compound	space group	functional	energy spacing of the two uppermost valence bands [eV]
Sr3ZnPtO6	R-3c, No. 167	r2SCAN	0.09